the aqueous oxidation of the Si-B bond of SiH2(OH)-BH3⁻ (a cluster model of boron-doped silicon) by peracetic acid, 3 further explicit waters, etchant at 1 mol/L, one-step oxidation
functional: ωB97M-V/C-PCM//B3LYP-D4
remark: this method missed its lab check
Gibbs energy barrier at 25 °C (largest rise from the reactants or any minimum reached first): 103.4 kJ/mol
log10 of the Eyring rate per bond in s⁻¹ (25 °C, 1 mol/L of etchant): -5.3

wet chemical oxidation of the Ga-Sb bond in GaSb (cluster model GaCl2(H2O)-SbH2) by aqueous Br2, microsolvated by 3 additional H2O, c(etchant) = 1 mol/L, oxidation in multiple steps
functional: LC-ωPBE-D3(BJ)/SMD//B3LYP-D4
remark: this method missed its lab check; rough, as its top isn't a saddle; B3LYP-D4 and ωB97M-V disagree, so the saddle may be misplaced; the metal has fewer neighbors than in many solids, so may react far more easily than its film; the metal may hold too few waters; ωB97M-V's barriers on metals are below measured ones
Gibbs energy barrier at 25 °C (largest rise from the reactants or any minimum reached first): 25.4 kJ/mol
log10 of the Eyring rate per bond in s⁻¹ (25 °C, 1 mol/L of etchant): 8.3

H3PO4-induced Ti–O bond scission in Ti(OH)3-OSi(OH)3 (a cluster representing titanium silicate) in water, microsolvated by 3 extra waters, 1 mol/L etchant, metal binds the entering ligand first
functional: PBE0-D3(BJ)/SMD//B3LYP-D4
remark: this method missed its lab check; the metal has fewer neighbors than in many solids, so may react far more easily than its film; the metal may hold too few waters; ωB97M-V's barriers on metals are below measured ones; forms with a further bridge, which can be much lower, were left out
Gibbs energy barrier at 25 °C (largest rise from the reactants or any minimum reached first, even off the path): 44.4 kJ/mol
log10 of the Eyring rate per bond in s⁻¹ (25 °C, 1 mol/L of etchant): 5.0

aqueous Si(OH)3-OSi(OH)3 + F⁻ reaction (Si–O cleavage, SiO2 cluster model), no further explicit waters, etchant at 1 mol/L, associative path
functional: LC-ωPBE-D3(BJ)/SMD//B3LYP-D4
remark: this method missed its lab check; with so few waters the separated reactants lie too high, so the etchant seems too reactive
Gibbs energy barrier at 25 °C (largest rise from the reactants or any minimum reached first): 48.8 kJ/mol
log10 of the Eyring rate per bond in s⁻¹ (25 °C, 1 mol/L of etchant): 4.2

Si-Si oxidation in the Si(SiH3)F2-SiH3 silicon cluster model by Cl2(aq), microsolvated by 3 additional H2O, c(etchant) = 1 mol/L, oxidation in multiple steps
functional: r2SCAN-D4/SMD//B3LYP-D4
remark: this method missed its lab check
Gibbs energy barrier at 25 °C (largest rise from the reactants or any minimum reached first): 65.2 kJ/mol
log10 of the Eyring rate per bond in s⁻¹ (25 °C, 1 mol/L of etchant): 1.4

the aqueous cleavage of the Si-Cl bond of Si(OSiH3)(OH)2-Cl (a cluster model of SiO2 with leftover Cl) by acid hydrolysis with H3O⁺, 3 further explicit waters, etchant at 1 mol/L, associative path
functional: PBE0-D3(BJ)/SMD//B3LYP-D4
remark: this method missed its lab check; probably too high, as the hydronium must stay beside the bond
Gibbs energy barrier at 25 °C (largest rise from the reactants or any minimum reached first): 61.8 kJ/mol
log10 of the Eyring rate per bond in s⁻¹ (25 °C, 1 mol/L of etchant): 2.0

Ge–H bond cleavage in GeF3-H by F⁻ in aqueous solution, associative pathway, second alternative to the lowest one located, 3 additional explicit waters, etchant concentration 1 mol/L
functional: LC-ωPBE-D3(BJ)/SMD//B3LYP-D4
remark: this method missed its lab check; rough, as a constrained structure stands in for a saddle; ωB97M-V's barriers for Ge and SiGe are far above those from measured etch rates
Gibbs energy barrier at 25 °C (largest rise from the reactants or any minimum reached first): 96.1 kJ/mol

aqueous cleavage of the Ge-Ge bond of Ge(GeH3)(OH)2-GeH3 (a cluster model of germanium) by two HF, 3 extra explicit H2O, [preassociated etchant] = 1 M, associative mechanism
functional: r2SCAN-D4/SMD//B3LYP-D4
remark: this method missed its lab check; a lower path may exist; ωB97M-V's barriers for Ge and SiGe are far above those from measured etch rates
Gibbs energy barrier at 25 °C (largest rise from the reactants or any minimum reached first): 135.2 kJ/mol
log10 of the Eyring rate per bond in s⁻¹ (25 °C, 1 mol/L of preassociated etchant): -10.9

the aqueous oxidation of the Si-H bond of SiHF2-H by HO2⁻, 3 further explicit waters, etchant at 1 mol/L, an alternative to the lowest path found, multistep oxidation
functional: LC-ωPBE-D3(BJ)/SMD//B3LYP-D4
remark: this method missed its lab check; rough, as a constrained structure stands in for a saddle
Gibbs energy barrier at 25 °C (largest rise from the reactants or any minimum reached first): 104.7 kJ/mol

aqueous cleavage of the Si-O bond of Si(OH)2(O⁻)-OSiH3 (a cluster model of SiO2 in an alkali) by OH⁻, 3 additional explicit water molecules, 1 M etchant, associative mechanism
functional: r2SCAN-D4/SMD//B3LYP-D4
remark: this method missed its lab check; continuum solvation is poor at so high a charge
Gibbs energy barrier at 25 °C (largest rise from the reactants or any minimum reached first): 55.9 kJ/mol
log10 of the Eyring rate per bond in s⁻¹ (25 °C, 1 mol/L of etchant): 3.0

the aqueous cleavage of the Si-N bond of Si(CH3)(NH2)2-NHSiH3 (a cluster model of SiCN) by HF, 3 further explicit waters, etchant at 1 mol/L, an alternative to the lowest path found, associative path
functional: LC-ωPBE-D3(BJ)/SMD//B3LYP-D4
remark: this method missed its lab check; ωB97M-V's Si-N barriers are far below those from measured etch rates
Gibbs energy barrier at 25 °C (largest rise from the reactants or any minimum reached first): 62.2 kJ/mol

rupture of the Si–Si bond in SiH(SiH3)(OH)-SiH3 (a cluster representing silicon) on acid hydrolysis with H3O⁺ in aqueous medium, 3 extra explicit H2O, [etchant] = 1 M, direct, adduct-free alternative to the lowest pathway found
functional: ωB97M-V/SMD//B3LYP-D4
remark: this method missed its lab check; probably too high, as the hydronium must stay beside the bond
Gibbs energy barrier at 25 °C (largest rise from the reactants or any minimum reached first): 154.2 kJ/mol

the aqueous cleavage of the Si-Si bond of Si(SiH3)2(OH)-SiH3 (a cluster model of silicon) by HF2⁻, no further explicit waters, etchant at 1 mol/L, associative path
functional: PBE0-D3(BJ)/SMD//B3LYP-D4
remark: this method missed its lab check; with so few waters the separated reactants lie too high, so the etchant seems too reactive
Gibbs energy barrier at 25 °C (largest rise from the reactants or any minimum reached first): 70.7 kJ/mol
log10 of the Eyring rate per bond in s⁻¹ (25 °C, 1 mol/L of etchant): 0.4

Si–O bond cleavage in Si(OH)3-OSi(OH)3 (a cluster model of SiO2) by H3PO4 in aqueous solution, microsolvated by 3 extra waters, 1 mol/L etchant, associative route, not the most favorable path found
functional: LC-ωPBE-D3(BJ)/SMD//B3LYP-D4
remark: this method missed its lab check
Gibbs energy barrier at 25 °C (largest rise from the reactants or any minimum reached first): 74.1 kJ/mol

F⁻-assisted reaction SiF3-OSiH3 + H2O (aq, Si-O cleavage, SiO2 cluster model), microsolvated by 3 extra waters, 1 mol/L etchant, associative route, not the most favorable path found
functional: DLPNO-CCSD(T)/CBS//B3LYP-D4 plus ωB97M-V/SMD solvation
remark: this method missed its lab check; rough, as a constrained structure stands in for a saddle
Gibbs energy barrier at 25 °C (largest rise from the reactants or any minimum reached first): 61.2 kJ/mol

H3O⁺-promoted hydrolysis of the Si–O bond in the Ti silicate model cluster Si(OH)3-OTi(OH)3 in water, 3 additional explicit water molecules, 1 M etchant, associative mechanism
functional: r2SCAN-D4/SMD//B3LYP-D4
remark: this method missed its lab check; the metal has fewer neighbors than in many solids, so may react far more easily than its film; the metal may hold too few waters; forms with a further bridge, which can be much lower, were left out
Gibbs energy barrier at 25 °C (largest rise from the reactants or any minimum reached first): 65.4 kJ/mol
log10 of the Eyring rate per bond in s⁻¹ (25 °C, 1 mol/L of etchant): 1.3

cleavage of the Si–Si bond in the Si cluster model Si(OH)3-SiH3 by aqueous OH⁻, microsolvated by 6 extra waters, 1 mol/L etchant, associative route, not the most favorable path found
functional: ωB97M-V/C-PCM//B3LYP-D4
remark: this method missed its lab check
Gibbs energy barrier at 25 °C (largest rise from the reactants or any minimum reached first): 52.8 kJ/mol

the aqueous cleavage of the Nb-O bond of NbO(OH)2-ONbO(OH)2 (a cluster model of Nb2O5) by acid hydrolysis with H3O⁺, 3 further explicit waters, etchant at 1 mol/L, hydrolysis
functional: ωB97M-V/SMD//B3LYP-D4
remark: this method missed its lab check; rough, as its top isn't a saddle; the metal has fewer neighbors than in many solids, so may react far more easily than its film; the metal may hold too few waters; ωB97M-V's barriers on metals are below measured ones; forms with a further bridge, which can be much lower, were left out
Gibbs energy barrier at 25 °C (largest rise from the reactants or any minimum reached first): 53.5 kJ/mol
log10 of the Eyring rate per bond in s⁻¹ (25 °C, 1 mol/L of etchant): 3.4

Si–O bond cleavage in SiF3-OSiH3 (a cluster model of SiO2) by H2F3⁻ in aqueous solution, 3 additional explicit water molecules, 1 M etchant, associative mechanism
functional: r2SCAN-D4/SMD//B3LYP-D4
remark: this method missed its lab check
Gibbs energy barrier at 25 °C (largest rise from the reactants or any minimum reached first): 26.0 kJ/mol
log10 of the Eyring rate per bond in s⁻¹ (25 °C, 1 mol/L of etchant): 8.2

the aqueous cleavage of the Si-N bond of Si(OH)3-NHBH2 (a cluster model of SiBN) by water (helped by H3PO4), 3 further explicit waters, etchant at 1 mol/L, direct path with no adduct
functional: ωB97M-V/SMD//B3LYP-D4
remark: this method missed its lab check; ωB97M-V's Si-N barriers are far below those from measured etch rates
Gibbs energy barrier at 25 °C (largest rise from the reactants or any minimum reached first): 93.0 kJ/mol
log10 of the Eyring rate per bond in s⁻¹ (25 °C, 1 mol/L of etchant): -3.5
log10 of the second-order Eyring rate constant per bond in L mol⁻¹ s⁻¹ (25 °C, dilute limit): -3.5

aqueous-phase Si-O bond scission by H3PO4 in the SiGe oxide model cluster SiF3-OGe(OH)3, 3 additional explicit water molecules, 1 M etchant, associative mechanism
functional: ωB97M-V/SMD//B3LYP-D4
remark: this method missed its lab check
Gibbs energy barrier at 25 °C (largest rise from the reactants or any minimum reached first): 36.8 kJ/mol
log10 of the Eyring rate per bond in s⁻¹ (25 °C, 1 mol/L of etchant): 6.4
log10 of the second-order Eyring rate constant per bond in L mol⁻¹ s⁻¹ (25 °C, dilute limit): 6.4

the aqueous oxidation of the Si-H bond of Si(SiH3)(CH3)(OH)-H (a cluster model of silicon with carbon) by peracetic acid, 3 further explicit waters, etchant at 1 mol/L, an alternative to the lowest path found, one-step oxidation
functional: ωB97M-V/C-PCM//B3LYP-D4
remark: this method missed its lab check; probably too high, as this functional overestimates saddles with a long O-O bond
Gibbs energy barrier at 25 °C (largest rise from the reactants or any minimum reached first): 127.5 kJ/mol

the aqueous cleavage of the Si-O bond of Si(OCH3)2(CH2OC(O)(CH2CH2CH3))-OCH3 by OH⁻, 3 further explicit waters, etchant at 1 mol/L, associative path
functional: r2SCAN-D4/SMD//B3LYP-D4
remark: this method missed its lab check
Gibbs energy barrier at 25 °C (largest rise from the reactants or any minimum reached first): 56.4 kJ/mol
log10 of the Eyring rate per bond in s⁻¹ (25 °C, 1 mol/L of etchant): 2.9

the aqueous cleavage of the Ge-O bond of Ge(OH)3-OSiH3 (a cluster model of SiGe's oxide) by H2PO4⁻, 3 further explicit waters, etchant at 1 mol/L, associative path
functional: r2SCAN-D4/SMD//B3LYP-D4
remark: this method missed its lab check
Gibbs energy barrier at 25 °C (largest rise from the reactants or any minimum reached first): 22.7 kJ/mol
log10 of the Eyring rate per bond in s⁻¹ (25 °C, 1 mol/L of etchant): 8.8

the aqueous cleavage of the Si-N bond of Si(NH2)2F-NHSiH3 (a cluster model of silicon nitride) by HF with H3PO4, 3 further explicit waters, etchant at 1 mol/L, its parts already together, associative path
functional: PBE0-D3(BJ)/SMD//B3LYP-D4
remark: this method missed its lab check; probably overstates the barrier, as another protonated group would leave first; ωB97M-V's Si-N barriers are far below those from measured etch rates
Gibbs energy barrier at 25 °C (largest rise from the reactants or any minimum reached first): 39.8 kJ/mol
log10 of the Eyring rate per bond in s⁻¹ (25 °C, 1 mol/L of preassociated etchant): 5.8

the aqueous cleavage of the Si-N bond of Si(OSiH3)(NH2)2-NHSiH3 (a cluster model of silicon oxynitride) by OH⁻, 3 further explicit waters, etchant at 1 mol/L, an alternative to the lowest path found, associative path
functional: ωB97M-V/C-PCM//B3LYP-D4
remark: this method missed its lab check; ωB97M-V's Si-N barriers are far below those from measured etch rates
Gibbs energy barrier at 25 °C (largest rise from the reactants or any minimum reached first): 55.0 kJ/mol

aqueous cleavage of the Hf-O bond of Hf(OH)3-OZr(OH)3 (a cluster model of doped or mixed HfO2) by F⁻, +3 explicit H₂O, c(etchant) = 1 mol/L, metal first coordinates the entering group, alternative to the most favorable path found
functional: r2SCAN-D4/SMD//B3LYP-D4
remark: this method missed its lab check; the metal has fewer neighbors than in many solids, so may react far more easily than its film; the metal may hold too few waters; ωB97M-V's barriers on metals are below measured ones; forms with a further bridge, which can be much lower, were left out
Gibbs energy barrier at 25 °C (largest rise from the reactants or any minimum reached first): 56.9 kJ/mol

aqueous cleavage of the Si-N bond of Si(NH2)3-N(SiH3)2 (a cluster model of silicon nitride) by NH2OH (by its O), 3 additional explicit water molecules, 1 M etchant, associative mechanism
functional: LC-ωPBE-D3(BJ)/SMD//B3LYP-D4
remark: this method missed its lab check; ωB97M-V's Si-N barriers are far below those from measured etch rates
Gibbs energy barrier at 25 °C (largest rise from the reactants or any minimum reached first): 73.9 kJ/mol
log10 of the Eyring rate per bond in s⁻¹ (25 °C, 1 mol/L of etchant): -0.2

breaking of the silicon-silicon bond in Si(OH)3-SiH3 (a molecular model of silicon) by the F⁻ ion in water, no further explicit waters, etchant at 1 mol/L, associative path
functional: ωB97M-V/SMD//B3LYP-D4
remark: this method missed its lab check; with so few waters the separated reactants lie too high, so the etchant seems too reactive
Gibbs energy barrier at 25 °C (largest rise from the reactants or any minimum reached first): 17.5 kJ/mol
log10 of the Eyring rate per bond in s⁻¹ (25 °C, 1 mol/L of etchant): 9.7

the aqueous cleavage of the Si-O bond of Si(OH)3-OSiH3 (a cluster model of SiO2) by H2F3⁻, 3 further explicit waters, etchant at 1 mol/L, associative path
functional: ωB97M-V/SMD//B3LYP-D4
remark: this method missed its lab check
Gibbs energy barrier at 25 °C (largest rise from the reactants or any minimum reached first): 45.7 kJ/mol
log10 of the Eyring rate per bond in s⁻¹ (25 °C, 1 mol/L of etchant): 4.8
log10 of the second-order Eyring rate constant per bond in L mol⁻¹ s⁻¹ (25 °C, dilute limit): 4.8

the aqueous cleavage of the Ge-O bond of GeCl3-OGeH3 (a cluster model of GeO2) by F⁻, 3 further explicit waters, etchant at 1 mol/L, an alternative to the lowest path found, associative path
functional: LC-ωPBE-D3(BJ)/SMD//B3LYP-D4
remark: this method missed its lab check
Gibbs energy barrier at 25 °C (largest rise from the reactants or any minimum reached first): 55.9 kJ/mol

aqueous oxidation of the Si-H bond of Si(OH)-H on an edge of a ten-atom cage cut from silicon and capped with H, as on a (100) face (a cluster model of silicon) by H2O2, 3 extra explicit H2O, [etchant] = 1 M, multistep oxidation, not the lowest path found
functional: ωB97M-V/SMD//B3LYP-D4
remark: this method missed its lab check; probably too high, as this functional overestimates saddles with a long O-O bond
Gibbs energy barrier at 25 °C (largest rise from the reactants or any minimum reached first): 130.9 kJ/mol